* 4H-SiC (P6₃mc, hexagonal), Fᵢ-Ti_Si complex, 4H polytype, charge 0, spin 1/2, on the quasi-cubic site of Si, about Cs symmetry, nucleus: Si with 4 C at 1.83 to 1.91 Å, 3.23 Å from the atom with the most spin, mean of 2 alike: DD-PBE0 on HSE06 geometries (remark: this charge is never the stable one; the isotropic part lacks core polarization) ²⁹Si a_iso -21.3 MHz, ²⁹Si dipolar hyperfine coupling T (A∥ = a_iso + 2T) -1.05 MHz
* diamond cubic Si (Fd-3m), Te on Si's site next to a vacancy of Si, charge 0, spin 1, about C3v symmetry, nucleus: Si with 4 Si at 2.36 to 2.37 Å, 3.97 Å from the atom with the most spin, mean of 6 alike: PBEsol on HSE06 geometries (remark: the ground state is unsure; the isotropic part lacks core polarization) ²⁹Si a_iso -8.83 MHz, ²⁹Si dipolar hyperfine coupling T (A∥ = a_iso + 2T) -1.92 MHz
* zinc-blende SiGe (F-43m), interstitial vanadium (V, which isn't a vacancy), an ordered alloy, charge +1, spin 2, about Td symmetry, nucleus: Si with 4 Ge at 2.40 Å, 9.91 Å from the atom with the most spin, mean of 12 alike: PBEsol on HSE06 geometries (remark: the ground state is unsure; not a gapped ground state in this method; the isotropic part lacks core polarization) ²⁹Si a_iso -0.66 MHz, ²⁹Si dipolar hyperfine coupling T (A∥ = a_iso + 2T) -0.06 MHz
* low quartz (SiO₂), Zr_Si-C_Si complex, charge -1, spin 1/2, about C1 symmetry, nucleus: Si with 4 O at 1.60 to 1.62 Å, 2.54 Å from the atom with the most spin: HSE06 (remark: a lower, rearranged state exists; the isotropic part lacks core polarization) ²⁹Si a_iso -22.5 MHz, ²⁹Si dipolar hyperfine coupling T (A∥ = a_iso + 2T) -2.10 MHz
* beta-Si₃N₄ (P6₃/m, hexagonal), Si_N-Mg_Si complex, charge 0, spin 1/2, on the N site with 3 Si at a mean 1.73 Å, about Cs symmetry, nucleus: Si with 3 N at 1.87 to 1.99 Å, part of the defect, 4.6 Å from the atom with the most spin: HSE06 (remark: the isotropic part lacks core polarization) ²⁹Si a_iso -0.26 MHz, ²⁹Si dipolar hyperfine coupling T (A∥ = a_iso + 2T) 0.16 MHz
* sinoite (Si₂N₂O), Cr_Si, charge 0, spin 1, about C1 symmetry, nucleus: Si with 1 O at 1.62 Å and 3 N at 1.72 Å, 3.06 Å from the atom with the most spin: PBEsol on HSE06 geometries (remark: the isotropic part lacks core polarization) ²⁹Si a_iso -15.1 MHz, ²⁹Si dipolar hyperfine coupling T (A∥ = a_iso + 2T) -1.24 MHz
* ZrSiO4 (I41/amd), vacancy of O next to interstitial H, charge 0, spin 1/2, about Cs symmetry, nucleus: Si with 1 H at 1.47 Å and 3 O at 1.61 to 1.62 Å, 3.2 Å from the atom with the most spin: r²SCAN on HSE06 geometries (remark: this charge is never the stable one; the isotropic part lacks core polarization) ²⁹Si a_iso -240 MHz, ²⁹Si dipolar hyperfine coupling T (A∥ = a_iso + 2T) -6.64 MHz
* hafnon (HfSiO₄), Hᵢ-F_O complex, charge +1, spin 1/2, about C1 symmetry, nucleus: Si with 3 O at 1.60 to 1.61 Å and 1 F at 1.70 Å, 1.98 Å from the atom with the most spin: r²SCAN on HSE06 geometries (remark: this charge is never the stable one; the isotropic part lacks core polarization) ²⁹Si a_iso 21.6 MHz, ²⁹Si dipolar hyperfine coupling T (A∥ = a_iso + 2T) -3.38 MHz
* monoclinic ZrO₂ (P2₁/c, monoclinic), Si_Zr-C_O complex, charge +3, spin 1/2, on the O site with 3 Zr at a mean 2.09 Å, about C1 symmetry, nucleus: Si with 4 O at 1.71 to 1.84 Å and 1 C at 1.85 Å, part of the defect, 1.85 Å from the atom with the most spin: PBEsol on HSE06 geometries (remark: the isotropic part lacks core polarization) ²⁹Si a_iso -58.7 MHz, ²⁹Si dipolar hyperfine coupling T (A∥ = a_iso + 2T) -4.87 MHz
* alpha-Al₂O₃, Si_Al-C_O complex, charge +1, spin 1, about C1 symmetry, nucleus: Si with 5 O at 1.78 to 1.92 Å and 1 C at 1.83 Å, part of the defect, 1.83 Å from the atom with the most spin: DD-PBE0 on HSE06 geometries (remark: the isotropic part lacks core polarization) ²⁹Si a_iso 36.7 MHz, ²⁹Si dipolar hyperfine coupling T (A∥ = a_iso + 2T) -0.62 MHz